Computed values

a 3-atom Sb cluster on monolayer 1T-PtSe2, lowest form found, unreacted with the surface by PBEsol (remark: the same calculation in r2SCAN+rVV10 missed its lab check) => average energy per atom needed to remove all atoms of the cluster from the surface to vacuum as free atoms 2.37 eV
Sn6 cluster on Ag(111), lowest-lying isomer found, unreacted with the support by PBEsol (remark: the same calculation in r2SCAN+rVV10 missed its lab check; the program warned about an electronic state) => average energy per atom needed to remove all atoms of the cluster from the surface to vacuum as free atoms 3.81 eV
a 2-atom Mg cluster on bare monoclinic HfO2(-111), lowest form found, unreacted with the surface by HSE06+D3(BJ)//r2SCAN+rVV10 (remark: the same calculation in r2SCAN+rVV10 missed its lab check) => average energy per atom needed to remove all atoms of the cluster from the surface to vacuum as free atoms 0.99 eV
4-atom Bi cluster on θ-TaN(0001) with a full layer of NH in the sites of the next N, lowest-lying isomer found, unreacted with the support by r2SCAN+rVV10 (remark: this method missed its lab check; the program warned about an electronic state; the slab's magnetism may be an artefact; an idealized termination) => average energy per atom needed to remove all atoms of the cluster from the surface to vacuum as free atoms 2.14 eV, fragmentation energy into adsorbed clusters of 2 and 2 atoms 3.00 eV